DFT results

Within r2SCAN, Pd6Ge2Si [P-62c] is found to have an electronic density of states near the Fermi level (within about 0.4 eV) of 0.224 states/eV per atom.
Within PBE+D3(BJ), Ta2Hf3S2Se8 [Cm, #8] ((010) in-plane biaxial strain of +2%, no out-of-plane cell relaxation) is found to have an electronic density of states near the Fermi level (within about 0.4 eV) of 0.317 states/eV per atom, a total energy per atom referenced to zero strain of 5.027 meV per atom and a mean in-plane stress (negative in compression) of 1.785 GPa.
Within PBE, Ga3Ni9C [P4/mmm, #123] (-1.5% biaxial strain parallel to (001)) (remark: doubtful: the average over energy may be far from the value at the Fermi level itself, and can even change the other way) is found to have an electronic density of states near the Fermi level (within about 0.4 eV) of 0.698 states/eV per atom.
Within vdW-DF-cx, Bi2S [P-3m1, #164] is found to have an electronic density of states near the Fermi level (within about 0.4 eV) of 0.398 states/eV per atom.
TiNb3Ta2C6 [Pm, #6] (uniaxial [010] strain of -3.6%) was studied in PBE, where its electronic density of states near the Fermi level (within about 0.4 eV) equals 0.340 states/eV per atom.
Within PBEsol, Co7Ti4Si6 [Im-3m, #229] is found to have an electronic density of states near the Fermi level (within about 0.4 eV) of 0.453 states/eV per atom.
Within AM05, Ni5PtCoMn [Immm, #71] is found to have an electronic density of states near the Fermi level (within about 0.4 eV) of 1.278 states/eV per atom, a spin polarization near the Fermi level of -39.76 % and a largest on-site spin moment of 3.120 μ_B.
Within r2SCAN, MoNbTaP3 [Amm2, #38] (uniaxial [100] strain of +1%) is found to have an electronic density of states near the Fermi level (within about 0.4 eV) of 0.349 states/eV per atom, a total energy per atom referenced to zero strain of 1.576 meV per atom and a stress along the uniaxial loading direction (positive for tension) of 3.184 GPa.
Within r2SCAN, palladium diselenide (PdSe2) [Pa-3, #205] (uniaxial [001] strain of +2.4%) is found to have an electronic density of states near the Fermi level (within about 0.4 eV) of 0.539 states/eV per atom.
Within r2SCAN+D4, B2NAs [Pm, #6] (+3% [001]/[010] shear strain) is found to have an electronic density of states near the Fermi level (within about 0.4 eV) of 0.111 states/eV per atom.
Within vdW-DF-C09, ScGa2B3P6 [P3m1, #156] is found to have an electronic density of states near the Fermi level (within about 0.4 eV) of 0.315 states/eV per atom.
Within PBE, Ta2As3 [Pnma, #62] is found to have an electronic density of states near the Fermi level (within about 0.4 eV) of 0.474 states/eV per atom.
Within PBEsol, Hg6SeTe5 [Cmmm] (on the lattice of Cd6SeTe5) is found to have an electronic density of states near the Fermi level (within about 0.4 eV) of 0.487 states/eV per atom.
Within LDA, ordered Si1.5Ge0.5C [Cm, #8] is found to have an electronic density of states near the Fermi level (within about 0.4 eV) of 0.150 states/eV per atom.
Within PBEsol, Cu8Ag6PtNi [Pm, #6] is found to have an electronic density of states near the Fermi level (within about 0.4 eV) of 0.395 states/eV per atom.
Within PBE, FeSr2O3F [P4/nmm, #129] (-0.5% biaxial strain parallel to (001)) (remark: doubtful) is found to have an electronic density of states near the Fermi level (within about 0.4 eV) of 0.282 states/eV per atom, a spin polarization near the Fermi level of -62.80 % and a total energy per atom referenced to zero strain of 0.812 meV per atom.
Within PBEsol+U, Ga3Nd [Pm-3m, #221] (-0.8% biaxial strain parallel to (001)) is found to have an electronic density of states near the Fermi level (within about 0.4 eV) of 0.390 states/eV per atom and a largest on-site spin moment of 2.855 μ_B.
TaNbC2 [P-6] (+2.25% uniaxial strain along [0001], other dimensions held) was studied in PBEsol, where its electronic density of states near the Fermi level (within about 0.4 eV) equals 0.565 states/eV per atom.
Within LDA, MoZr2SnS8 [P3m1, #156] is found to have an electronic density of states near the Fermi level (within about 0.4 eV) of 0.253 states/eV per atom.
Within AM05, magnetite (Fe3O4) [Fd-3m] is found to have an electronic density of states near the Fermi level (within about 0.4 eV) of 0.512 states/eV per atom, a spin polarization near the Fermi level of -63.48 % and a largest on-site spin moment of 3.275 μ_B. In the lab, it shows an ordered moment of 4 μB (powder, for Fe, 298 K, A (tetrahedral) site, room temperature uncertain).
Mn2SrAs2 [P-3m1, #164] (without spin polarization) was studied in PBEsol, where its electronic density of states near the Fermi level (within about 0.4 eV) equals 1.141 states/eV per atom.
Within PBE, ordered Hf0.25Zr0.75Se2 [R-3m, #166] (remark: doubtful) is found to have an electronic density of states near the Fermi level (within about 0.4 eV) of 0.324 states/eV per atom.
Hf4Co7Ge6 [Im-3m] (+4.5% shear strain between [110] and [001]) was studied in PBEsol, where its electronic density of states near the Fermi level (within about 0.4 eV) equals 0.451 states/eV per atom, its total energy per atom referenced to zero strain equals 11.37 meV per atom and its σ_shear equals 5.915 GPa.
Co12Hf2P7 [P-6, #174] (magnetic ordering: ferromagnetic) was studied in LDA, where its electronic density of states near the Fermi level (within about 0.4 eV) equals 0.786 states/eV per atom, its spin polarization near the Fermi level equals -12.26 % and its largest on-site spin moment equals 0.528 μ_B.